Computed values

Ga4 H4 Li3 Rb1 (Pm, #6) by WC -> calculated bandgap energy 0.21 eV
C6 Ge1 Si7 (R3m, #160), under 2 GPa by r2SCAN+rVV10 -> calculated bandgap energy 0.00 eV
Sb3 Sc2 Y1 (I4/mmm, #139) by vdW-DF3-opt1 -> calculated bandgap energy 0.00 eV
AgAlS2 (Pna21), -1.5% uniaxial strain along [001] by r2SCAN+SOC -> calculated bandgap energy 2.70 eV [experiment: unstrained AgAlS2 (chalcopyrite, I-42d): band gap = 3.13 eV]
ScAgSe2 (P212121) by DFT (r2SCAN) -> calculated bandgap energy 1.09 eV
MgHgSi2P4 (I-4) by AM05 -> calculated bandgap energy 1.47 eV
A15 Cr3Rh (Pm-3n), +1% biaxial strain in the (001) plane by HISS -> calculated bandgap energy 0.00 eV [experiment: unstrained Cr3Rh (A15, Pm-3n): band gap = 0 eV (a metal, no gap)]
AgAuZnSiSe4 (I-4) by evGW0@r2SCAN -> calculated bandgap energy 0.98 eV
C8H18N2O4 (C2/m, #12) by evGW0@r2SCAN -> calculated bandgap energy 8.50 eV
Hf2 S1 Se1 (P-3m1, #164) by hybrid DFT (HSE06) -> calculated bandgap energy 0.00 eV
C3 Si2 V1 (Cm, #8) by MN15-L -> calculated bandgap energy 0.00 eV
YRh2Al2 (I4/mmm) by r2SCAN+rVV10 -> calculated bandgap energy 0.00 eV
Cu2 Hg1 S4 Si1 (Pmn21, #31) by DFT (LDA) -> calculated bandgap energy 0.45 eV
Hg2 S7 Zn5 (R3m, #160) by hybrid DFT (HSE06) -> calculated bandgap energy 1.39 eV
MnB2GeO6 (R-3), spins alternating (0001) planes by HISS -> calculated bandgap energy 6.46 eV
Cd6 F1 N1 Si1 Sn1 (F-43m, #216) by hybrid DFT (HSE06) -> calculated bandgap energy 0.00 eV
Cr4Al11 (P-1), at 12 GPa by rSCAN -> calculated bandgap energy 0.00 eV
Cu2 Ni1 Ta1 Ti1 (P4/nmm, #129), biaxially strained by -1.2% in the (110) plane by mTASK -> calculated bandgap energy 0.00 eV
As1 Mg2 N3 (Cmc21, #36) by DFT (LDA) -> calculated bandgap energy 2.74 eV
carbon diselenide (CSe2) (Pbcn, #60), under 6 GPa by rVV10 -> calculated bandgap energy 0.70 eV
Al1 Co4 Mn3 (Cmmm, #65), biaxially strained by +1.5% in the (001) plane by DFT (r2SCAN) -> calculated bandgap energy 0.00 eV
S7 Sn3 Te1 V1 (P3m1, #156) by rev-vdW-DF2 -> calculated bandgap energy 0.00 eV
Mn1 O3 Pb2 (P-3m1, #164) by PBEsol+U -> calculated bandgap energy 0.00 eV
Ni2 Pd2 Pt4 Zn1 (Imm2, #44) by PBEsol+DMFT -> calculated bandgap energy 0.00 eV